Formula & Symmetry & System & Theory & Remark & Result \\
\hline
indium sesquiselenide (In$_{2}$Se$_{3}$) & I4$_{1}$md, #109 & evaluated at temperature T = 300 K & r²SCAN+rVV10 & - & phonon frequency at which cumulative κ$_{lat}$ reaches 50% of the total 19 cm^-1; phonon frequency at which cumulative κ$_{lat}$ reaches 90% of the total 110 cm^-1 \\
CaGeF6 & R-3 & at 300 K & r2SCAN & - & median mean free path Λ of thermal energy carriers 8.9 nm; median speed of heat-carrying phonons 2.4 km/s; thermal-conductivity-weighted median phonon lifetime 3.6 ps \\
Ce$_{3}$(BO$_{3}$)$_{2}$Cl$_{3}$ & P6$_{3}$/m, #176 & - & r²SCAN+U & - & nearest-neighbour bond length d(B–O) 1.37 Å; nearest-neighbour bond length d(Ce–O) 2.43 Å; nearest-neighbour bond length d(Ce–Cl) 2.90 Å \\
Ta3Ga2 & P4/mbm & - & r²SCAN with spin–orbit coupling & The undoped crystal's own electrons and holes change the coefficient by 10 μV/K or more up to 10²¹ per cm³ at 300 K, up to 10²¹ at 600 K and up to 10²¹ at 900 K, and the second set's often at heavier doping and lower temperature too. Those values hang on the overlap, and on giving electrons and holes the same relaxation time. HSE06 gives these bands no gap & intrinsic carrier concentration at 300 K 6.4e+21 cm^-3; intrinsic carrier concentration at 600 K 6.4e+21 cm^-3; intrinsic carrier concentration at 900 K 6.4e+21 cm^-3 \\
lithium dihydrogen phosphite (LiH$_{2}$PO$_{3}$) & Pna2$_{1}$, #33 & - & r2SCAN & - & upper limit of the phonon spectrum 2758 cm^-1; frequency of the uppermost LO branch as q → 0 2757 cm^-1; phonon band center 781 cm^-1; Debye temperature from the mean phonon frequency 1497 K; largest frequency gap in the phonon band structure 1160 cm^-1; ZPVE 145.2 meV per atom \\
CH$_{5}$FO$_{4}$PSc & P2$_{1}$2$_{1}$2$_{1}$, #19 & - & r²SCAN+rVV10 and r²SCAN & - & C$_{44}$ 44.0 GPa; C$_{55}$ 23.8 GPa; C$_{66}$ 26.5 GPa \\
Ni$_{2}$PtF$_{8}$ & C2/m, #12 & - & HSE06 & - & ion-clamped dielectric constant 2.80; refractive index n 1.67; birefringence 0.104; reflectivity below the band gap 0.063; α$_{el}$ 11.6 Å³ per formula unit \\
spinel Cu2GeO4 & I41/amd & - & r2SCAN & - & phonon free energy at 50 K 68 meV per atom; phonon free energy at 100 K 67 meV per atom; phonon free energy at 200 K 58 meV per atom; phonon free energy at 298 K 41 meV per atom; phonon free energy at 600 K -44 meV per atom; phonon free energy at 1000 K -213 meV per atom \\
Nb$_{2}$Te$_{3}$O$_{11}$ & P2$_{1}$2$_{1}$2, #18 & - & r2SCAN & - & refractive index for light polarized along the a axis 2.113; refractive index n$_{b}$ (E ∥ b) 2.214; n (E ∥ c) 2.028 \\
Cu$_{2}$MgO$_{3}$ & Pmmn, #59 & - & r2SCAN & without LO-TO splitting & ω$_{max}$(Γ) 592 cm^-1 \\
Fe$_{2}$TaTe$_{3}$ & P2$_{1}$/m, #11 & - & r²SCAN+rVV10 & - & phonon free energy at 50 K 26 meV per atom; phonon free energy at 100 K 21 meV per atom; phonon free energy at 200 K -2 meV per atom; phonon free energy at 298 K -37 meV per atom; phonon free energy at 600 K -185 meV per atom; phonon free energy at 1000 K -441 meV per atom \\
strontium metagermanate (SrGeO$_{3}$) & C2/c, #15 & evaluated at temperature T = 300 K & r2SCAN & - & lattice thermal conductivity 2.0 W/m-K; isotopically pure lattice thermal conductivity 2.1 W/m-K; κ$_{lat}$ (grain size 100 nm) 1.8 W/m-K; phonon thermal diffusivity 0.96 mm²/s; constant-volume heat capacity 2.13 MJ/(m³ K); heat-capacity-weighted anharmonic linewidth-to-frequency ratio in percent 3.7 \\